First-principles data

first intermediate in the aqueous cleavage of the Ge-N bond of GeF3-NH2 (a cluster model of the oxidised surface of a nitride of Ge) by HF, 3 further explicit waters, etchant at 1 mol/L, associative path; at this point: adduct by ωB97M-V/SMD//B3LYP-D4 → Ge-N Wiberg bond order (bond to the leaving group) 0.78, partial charge on the central Ge from IAO population analysis 1.87 e, leaving-nitrogen IAO charge -0.93 e
fourth transition state in the aqueous cleavage of the Ge-N bond of GeF3-NH2 (a cluster model of the oxidised surface of a nitride of Ge) by H2O2 (keeping its O-O bond), 3 further explicit waters, etchant at 1 mol/L, associative path; at this point: Ge-O forms by ωB97M-V/SMD//B3LYP-D4 → Ge-N Wiberg bond order (bond to the leaving group) 0.53, partial charge on the central Ge from IAO population analysis 1.84 e, leaving-nitrogen IAO charge -0.74 e, Wiberg bond order of the Ge–O bond being formed 0.03